TiC gate on 3 nm HfO2 over a 0.7 nm SiO2 interlayer (3 O-plane and 4 contact-plane sites vacant, 2 O incorporated in the second plane) by Tsu-Esaki tunnelling with the PBEsol/HSE06 barrier and PBEsol band mass => log₁₀(J_gate) -10.6 A/cm²
TiN/2.1 nm HfO2/0.5 nm SiO2 (O plane: 2 N, contact plane: 4 Hf, 2nd-plane vacancies: 2) by Tsu-Esaki tunnelling with the PBEsol/HSE06 barrier and PBEsol band mass => log₁₀(J_gate) -1.97 A/cm²
TaC on 2.5 nm HfO2 and 0.5 nm SiO2, oxygen plane with 3 N, contact plane with 2 Hf by Tsu-Esaki tunnelling with the PBEsol/HSE06 barrier and PBEsol band mass => log₁₀(J_gate) -4.12 A/cm²
MoC/2.2 nm HfO2/1 nm SiO2 (cap plane: 2 Sc, contact plane: 3 Ta + 1 Ti) by Tsu-Esaki tunnelling with the PBEsol/HSE06 barrier and PBEsol band mass => log₁₀(J_gate) -5.14 A/cm²